Simulation summary

## AlGe₂As (No. 122)
r2SCAN+rVV10 results
minimum Grüneisen parameter of zone-center modes above 50 cm⁻¹: -1.83
mode Grüneisen parameter γi for the highest zone-centre optical mode: 1.07
pressure derivative of the highest Raman-active phonon frequency: 5.93 cm⁻¹ per GPa
frequency shift per unit pressure of the highest Gamma-point phonon: 5.93 cm⁻¹ per GPa
highest Γ-point phonon frequency without LO–TO splitting: 373 1/cm
hydrostatic bulk modulus: 68 GPa

## Al₂GeTe (No. 122)
DFT-r2SCAN results
minimum Grüneisen parameter of zone-center modes above 50 cm⁻¹: -1.35
mode Grüneisen parameter γi for the highest zone-centre optical mode: 1.13
frequency shift per unit pressure of the highest Gamma-point phonon: 7.46 cm⁻¹ per GPa
highest Γ-point phonon frequency without LO–TO splitting: 387 1/cm
pressure derivative of the highest Raman-active phonon frequency: 7.46 cm⁻¹ per GPa
hydrostatic bulk modulus: 58 GPa

## Ca₃LaSi₈ (No. 115)
DFT-r2SCAN results
minimum Grüneisen parameter of zone-center modes above 50 cm⁻¹: -0.12
mode Grüneisen parameter γi for the highest zone-centre optical mode: 1.45
frequency shift per unit pressure of the highest Gamma-point phonon: 10.02 cm⁻¹ per GPa
highest Γ-point phonon frequency without LO–TO splitting: 467 1/cm
pressure derivative of the highest Raman-active phonon frequency: 10.02 cm⁻¹ per GPa
hydrostatic bulk modulus: 68 GPa

## ErIrGe₂ (No. 71)
DFT-r2SCAN results
minimum Grüneisen parameter of zone-center modes above 50 cm⁻¹: 0.60
mode Grüneisen parameter γi for the highest zone-centre optical mode: 2.40
frequency shift per unit pressure of the highest Gamma-point phonon: 4.74 cm⁻¹ per GPa
highest Γ-point phonon frequency without LO–TO splitting: 271 1/cm
pressure derivative of the highest Raman-active phonon frequency: 4.74 cm⁻¹ per GPa
hydrostatic bulk modulus: 138 GPa

## ZrNi₂Si₂ (No. 139)
DFT-r2SCAN results
minimum Grüneisen parameter of zone-center modes above 50 cm⁻¹: 1.52
mode Grüneisen parameter γi for the highest zone-centre optical mode: 1.89
frequency shift per unit pressure of the highest Gamma-point phonon: 5.09 cm⁻¹ per GPa
highest Γ-point phonon frequency without LO–TO splitting: 493 1/cm
pressure derivative of the highest Raman-active phonon frequency: 5.09 cm⁻¹ per GPa
hydrostatic bulk modulus: 183 GPa

## CaCo2Si2 (I4/mmm)
DFT-r2SCAN results
minimum Grüneisen parameter of zone-center modes above 50 cm⁻¹: 0.85
mode Grüneisen parameter γi for the highest zone-centre optical mode: 1.10
frequency shift per unit pressure of the highest Gamma-point phonon: 3.80 cm⁻¹ per GPa
highest Γ-point phonon frequency without LO–TO splitting: 403 1/cm
pressure derivative of the highest Raman-active phonon frequency: 3.80 cm⁻¹ per GPa
hydrostatic bulk modulus: 116 GPa

## Zn3Al2S6 (R3)
DFT-r2SCAN results
minimum Grüneisen parameter of zone-center modes above 50 cm⁻¹: -0.20
mode Grüneisen parameter γi for the highest zone-centre optical mode: 0.61
frequency shift per unit pressure of the highest Gamma-point phonon: 5.02 cm⁻¹ per GPa
highest Γ-point phonon frequency without LO–TO splitting: 441 1/cm
pressure derivative of the highest Raman-active phonon frequency: 5.02 cm⁻¹ per GPa
hydrostatic bulk modulus: 53 GPa

## La₃Rh₄Ge₄ (No. 71)
DFT-r2SCAN results
minimum Grüneisen parameter of zone-center modes above 50 cm⁻¹: 1.06
mode Grüneisen parameter γi for the highest zone-centre optical mode: 2.10
frequency shift per unit pressure of the highest Gamma-point phonon: 4.46 cm⁻¹ per GPa
highest Γ-point phonon frequency without LO–TO splitting: 249 1/cm
pressure derivative of the highest Raman-active phonon frequency: 4.46 cm⁻¹ per GPa
hydrostatic bulk modulus: 117 GPa

## WGeAs (No. 12)
DFT-r2SCAN results
minimum Grüneisen parameter of zone-center modes above 50 cm⁻¹: 0.70
mode Grüneisen parameter γi for the highest zone-centre optical mode: 1.89
frequency shift per unit pressure of the highest Gamma-point phonon: 3.45 cm⁻¹ per GPa
highest Γ-point phonon frequency without LO–TO splitting: 296 1/cm
pressure derivative of the highest Raman-active phonon frequency: 3.45 cm⁻¹ per GPa
hydrostatic bulk modulus: 162 GPa

## CaLa₃Si₈ (No. 115)
DFT-r2SCAN results
minimum Grüneisen parameter of zone-center modes above 50 cm⁻¹: 0.83
mode Grüneisen parameter γi for the highest zone-centre optical mode: 1.30
frequency shift per unit pressure of the highest Gamma-point phonon: 8.04 cm⁻¹ per GPa
highest Γ-point phonon frequency without LO–TO splitting: 450 1/cm
pressure derivative of the highest Raman-active phonon frequency: 8.04 cm⁻¹ per GPa
hydrostatic bulk modulus: 73 GPa

## Ti₈O₁₃ (No. 148)
DFT-r2SCAN results
minimum Grüneisen parameter of zone-center modes above 50 cm⁻¹: -0.43
mode Grüneisen parameter γi for the highest zone-centre optical mode: 1.45
frequency shift per unit pressure of the highest Gamma-point phonon: 5.78 cm⁻¹ per GPa
highest Γ-point phonon frequency without LO–TO splitting: 713 1/cm
pressure derivative of the highest Raman-active phonon frequency: 5.78 cm⁻¹ per GPa
hydrostatic bulk modulus: 179 GPa

## Cu₂CdGeTe₃S (No. 8)
r2SCAN+rVV10 results
minimum Grüneisen parameter of zone-center modes above 50 cm⁻¹: -0.24
mode Grüneisen parameter γi for the highest zone-centre optical mode: 1.72
pressure derivative of the highest Raman-active phonon frequency: 9.24 cm⁻¹ per GPa
frequency shift per unit pressure of the highest Gamma-point phonon: 9.24 cm⁻¹ per GPa
highest Γ-point phonon frequency without LO–TO splitting: 318 1/cm
hydrostatic bulk modulus: 59 GPa